Computed values

amorphous SiO2 with 4.1 OH per nm², (tert-butylimido)tris(dimethylamido)tantalum adsorbed, 1.45 nm² cell | r²SCAN+rVV10 (remark: one patch of a glass that a learned potential made; the slab has a lower form) | change in the surface-normal dipole moment per cell on adsorption, positive if its positive end is on the vacuum side 0.39 e Å | ΔE_ZPE of adsorption 0.03 eV | adsorption entropy from harmonic vibrational frequencies at 250 °C and 1 bar -236 J/(mol K)